crystal, space group, theory, result
Mo8W3, C2/m, r²SCAN, states at the Fermi level per eV per atom of its element (W 5d) 0.37; states at the Fermi level per eV per atom of its element (Mo 4d) 0.46
MoRhPt4, C2/m, r²SCAN, states at the Fermi level per eV per atom of its element (Mo 4d) 1.54; states at the Fermi level per eV per atom of its element (Rh 4d) 2.03; states at the Fermi level per eV per atom of its element (Pt 5d) 0.80